Computed values

According to HSE06, orthorhombic ReIrGa₂Al₂ (F222, No. 22) has a theoretical bandgap of 1.32 eV.
According to HSE06, trigonal Li₃Zr₄As₅ (P-3m1, No. 164) has a theoretical bandgap of 0.00 eV.
According to HSEsol, orthorhombic Li₃BaAlTe₄ (I222, No. 23) has a theoretical bandgap of 2.61 eV.
According to r2SCAN, triclinic KCrO₂Cl₂ (P-1, No. 2) has a theoretical bandgap of 1.70 eV.
According to HSE06, tetragonal LuBiO (P4/nmm, No. 129) has a theoretical bandgap of 0.00 eV.
According to HSE06, CaZnPb (P63/mmc) has a theoretical bandgap of 0.00 eV.
When Nb3Pt (Pm-3n) is measured, the band gap is 0 eV (A15, a metal, no gap). At the PBE level, A15 Nb₃Pt (Pm-3n, No. 223) shows a theoretical bandgap of 0.00 eV.
At the HSE06 level, KPt2S3 (R-3m) shows a theoretical bandgap of 2.12 eV.
At the HSE06 level, hexagonal K₃P (tripotassium phosphide) (P6₃/mmc, No. 194) shows a theoretical bandgap of 0.84 eV.
At the optB86b-vdW level, tetragonal Ti₂AgCd (P4/mmm, No. 123) shows a theoretical bandgap of 0.00 eV.
According to G0W0 with spin-orbit coupling, monoclinic NaBi(SO₄)₂ (C2/m, No. 12) has a theoretical bandgap of 5.60 eV.
At the r2SCAN level, monoclinic Eu₄PdPt₃ (Pm, No. 6) shows a theoretical bandgap of 0.00 eV.
At the HSE06 level, NaLi2P (Fm-3m) shows a theoretical bandgap of 2.11 eV.
According to HSE06, orthorhombic Mg₂MnH₇ (Imm2, No. 44) has a theoretical bandgap of 3.58 eV.
According to r2SCAN, orthorhombic Na₂Pt₃S₄ (Fmmm, No. 69) has a theoretical bandgap of 0.73 eV.
At the r2SCAN+U level, hexagonal Zn₂FeInO₅ (P6₃/mmc, No. 194) shows a theoretical bandgap of 2.00 eV.
According to HSE06, orthorhombic LiFeTcO₄ (Imma, No. 74) has a theoretical bandgap of 1.67 eV.
At the r2SCAN level, tetragonal Na₂TiN₂ (P4/nmm, No. 129) shows a theoretical bandgap of 1.40 eV.
At the r2SCAN+U level, rhombohedral Cs₁₂Cr₅O₁₆F₇ (R-3m, No. 166) shows a theoretical bandgap of 2.75 eV.
At the HSE06 level, monoclinic RhTeI (C2/m, No. 12) shows a theoretical bandgap of 1.08 eV.
At the r2SCAN+rVV10 level, Cs4Sn3I2Br10 (Cm) shows a theoretical bandgap of 0.55 eV.
At the HSE06 level, orthorhombic Na₂CdSiS₄ (Pmn2₁, No. 31) shows a theoretical bandgap of 3.21 eV.
At the HSE06 level, monoclinic La₂ZrS₅ (C2/c, No. 15) shows a theoretical bandgap of 1.55 eV.
According to r2SCAN, tetragonal HgReF₆ (P4/m, No. 83) has a theoretical bandgap of 0.79 eV.